DFT results

Pt5Ge [C2/m], (110) surface, 13.4 Å film; r2SCAN+SOC; D(E) averaged from about 0.2 eV below to about 0.2 eV above EF 0.766 states/eV per atom
Sc₃Ni₂Ga (110) [P4/mmm], t_film = 6.7 Å; DFT-PBEsol; D(E) averaged from about 0.2 eV below to about 0.2 eV above EF 0.722 states/eV per atom
YGa3Al2 [P-3m1], (10-10) surface, 7.8 Å film; DFT-PBEsol; D(E) averaged from about 0.2 eV below to about 0.2 eV above EF 0.389 states/eV per atom
Hf₃Fe₂In (101) [P4/mmm], t_film = 11.7 Å; vdW-DF-cx; D(E) averaged from about 0.2 eV below to about 0.2 eV above EF 0.848 states/eV per atom
LuWO₄ (010) [P2/c], t_film = 11.0 Å; DFT-PBEsol; D(E) averaged from about 0.2 eV below to about 0.2 eV above EF 0.594 states/eV per atom
CoPt (100) [P4/nmm], t_film = 10.7 Å; hybrid DFT (HSE06) (remark: doubtful: the cells may be in different spin or electronic states, so their differences needn't come from the stated change); D(E) averaged from about 0.2 eV below to about 0.2 eV above EF 0.390 states/eV per atom; spin polarisation near the Fermi level -27.09 %; highest spin magnetic moment among all atomic sites 2.337 Bohr magnetons
In2Au2Sn [P-3m1], (0001) surface, 12.8 Å film; rev-vdW-DF2 (remark: doubtful); D(E) averaged from about 0.2 eV below to about 0.2 eV above EF 0.411 states/eV per atom
Sr2Pt2Pd2P3 [I-4m2], (100) surface, 8.3 Å film; DFT (LDA); D(E) averaged from about 0.2 eV below to about 0.2 eV above EF 0.455 states/eV per atom